Calculated properties

With transition-state theory on r²SCAN+rVV10, we obtain for the reaction O-H* + Ru(EtCp)2 → O-Ru(EtCp)* + EtCpH (Ru(EtCp)2 = bis(ethylcyclopentadienyl)ruthenium) at a full inhibitor layer of (dimethylamino)trimethylsilane (bound by SiMe3(NMe2) + H* → SiC3H9* + C2H7N; 2.8 per nm²), less one molecule per cell, on amorphous SiO2 with 4.1 OH/nm² (A = 1.45 nm², P = 10 Pa) (remark: not checked against measurements; one patch of a glass that a learned potential made; the slab has a lower form; with estimated vibrations) a log10 of the attempt frequency for desorption of the volatile product in s⁻¹ at 250 °C of 20.5.